Calculated properties

Y₄SeS₃Te₂ (space group C2); HSE06 hybrid DFT; shear modulus (Hill average) 23.74 GPa; Young's modulus (Hill average) 61.16 GPa; energy of mixing from Y2Se2Te and Y2S2Te in the Immm structure 4.484 meV/atom; Poisson's ratio (Hill average) 0.288; longitudinal speed of sound in a polycrystal 4.327 km/s; transverse speed of sound in a polycrystal 2.362 km/s
InLaOSe₂ (space group P4/nmm), (100) face, 6.1 Å film; HSE06 hybrid DFT; ionization potential 4.73 eV
FeV₃Nb₂ (space group R3̄m), Co(Fe) defect, 1 in 4; r2SCAN meta-GGA; density of states within about 0.4 eV of the Fermi level 1.008 states/eV per atom
Y₂CaO₄ (space group Fd3̄m); MACE-MPA-0 (machine-learned potential); longitudinal speed of sound in a polycrystal 6.302 km/s; transverse speed of sound in a polycrystal 3.225 km/s; elastic Debye temperature 424.8 K
tetragonal yttrium disilicide; OFR2; density of states within about 0.4 eV of the Fermi level 0.449 states/eV per atom
Cu₂KRb₃P₂ (space group Pm), neutral V(Rb) defect (site 3 of 3), 32-atom cell; AM05 (remark: doubtful); net spin moment of the cell 0.234 μB; largest spin moment on one atom 0.062 μB
In₂ZnY (space group P4/mmm), La(Y) defect, 1 in 8; SG4; density of states within about 0.4 eV of the Fermi level 0.397 states/eV per atom
Ga₂Ni₂Sr (space group Cmme), Pd(Ni) defect (5-fold site), 1 in 12; r2SCAN meta-GGA; density of states within about 0.4 eV of the Fermi level 0.572 states/eV per atom
NiRuSrSi₂ (space group I4̄m2), (100) face, 4.0 Å film; GGA-PBEsol; surface energy 1.65 J/m2
AgSc₅Se₈ (space group I4̄m2), Al(Sc) defect (4-fold site), 1 in 10; HSE06 hybrid DFT; calculated widest gap near the Fermi level 1.641 eV; calculated gap between filled and empty levels 1.641 eV
SnPt₂MgSr (space group I4̄m2), (100) face, 8.7 Å film; GGA-PBEsol; work function 3.66 eV
V10Mn (space group C2/m); GGA-PBEsol; lowest optical phonon at the zone centre (negative if imaginary) 125.1 cm⁻¹
CuCo₃TaTi (space group R3m), Nb(Ti) defect, 1 in 4; r2SCAN meta-GGA; density of states within about 0.4 eV of the Fermi level 1.210 states/eV per atom
Zn₁₃Au₃ (space group Amm2), neutral V(Zn) defect (site 3 of 7), 32-atom cell; r2SCAN meta-GGA; mean outward shift of the defect site's first shell of neighbours -0.048 Å; largest shift of a host atom 0.080 Å
Pt5B2 (space group C2/c), (001) surface, 11.4 Å film; DFT-LDA; work function 5.77 eV
SnGeO₃ (space group P2₁/c), two-dimensional (2D) nanosheet, 2 layers; vdW-DF3-opt2; hole mass (harmonic mean over directions) 1.120 m_e